Simulation summary

| Crystal | Space group | System | Theory | Remark | Strain normal to the (001) plane [%] |
|---|---|---|---|---|---|
| In3Ru | P42/mnm, no. 136 | +3.6% equibiaxial strain in (001) | r²SCAN | - | -4.073 |
| Pb3S2Se | I4/mmm, no. 139 | +0.8% equibiaxial strain in (001) | GGA-PBE | - | -0.192 |
| tetragonal strontium magnesium tungstate | - | -3% equibiaxial strain in (001) | GGA-PBE | - | 2.684 |
| Ba2ZrTiO6 | P4/mmm | -3% biaxial strain in the (001) plane | GGA-PBE | - | 2.038 |
| AgIO4 | I-42m, no. 121 | -0.5% equibiaxial strain in (001) | PBE+D3(BJ) | - | 0.637 |
| zinc indium selenide (ZnIn2Se4) | I-4, no. 82 | +2% equibiaxial strain in (001) | GGA-PBEsol | - | -2.098 |
| Al6TiW | P4/mmm, no. 123 | -0.8% equibiaxial strain in (001) | GGA-PBE | - | 0.328 |
| manganese(IV) oxide (MnO2) | P42nm, no. 102 | -1.5% equibiaxial strain in (001) | r²SCAN | - | 1.119 |
| Al2AsPO8 | I-4 | +2.4% biaxial strain in the (001) plane | GGA-PBEsol | - | -1.345 |
| Sc2In2Al3N7 | Cm | -2.25% biaxial strain in the (001) plane | GGA-PBEsol | - | 1.568 |
| SnSi2Ge3 | I-4m2 | +2% biaxial strain in the (001) plane | GGA-PBEsol | - | -1.663 |
| ordered Ga0.5Al0.5N | P4/mmm, no. 123 | +0.8% equibiaxial strain in (001) | GGA-PBEsol | - | -0.686 |
| CoFeO2 | P4/mmm, no. 123 | +1.5% equibiaxial strain in (001) | GGA-PBEsol | not the ground state | -1.469 |
| α-tin(II) oxide | P4/nmm, no. 129 | +1.5% equibiaxial strain in (001) | PBE+D3(BJ) | - | -1.036 |
| L10 NiZn | P4/mmm | +3% biaxial strain in the (001) plane | GGA-PBE | - | -4.792 |
| ordered Sc0.6In0.4N | I4/mmm, no. 139 | +2% equibiaxial strain in (001) | GGA-PBEsol | - | -1.481 |
| Y2RhZn | P4/mmm | +1.5% biaxial strain in the (001) plane | GGA-PBE | - | -1.489 |
| BaNiSnTe4 | I-4 | +1.5% biaxial strain in the (001) plane | GGA-PBE | - | -1.210 |
| BaPd2PSb | P4mm | +2% biaxial strain in the (001) plane | GGA-PBE | - | -1.925 |
| ordered GaP0.25As0.75 | I-42m, no. 121 | -4.5% equibiaxial strain in (001) | GGA-PBE | - | 3.718 |
| ordered Na0.8Li0.2F | I4/mmm, no. 139 | -2% equibiaxial strain in (001) | GGA-PBE | - | 1.105 |
| ordered W0.75Mo0.25O3 | P4mm, no. 99 | -0.8% equibiaxial strain in (001) | GGA-PBE | - | 1.025 |
| ordered HgS0.5Se0.5 | P-4m2, no. 115 | -0.5% equibiaxial strain in (001) | GGA-PBE | - | 0.717 |
| HfZrGe2O8 | I-4 | -1.5% biaxial strain in the (001) plane | GGA-PBE | - | 1.344 |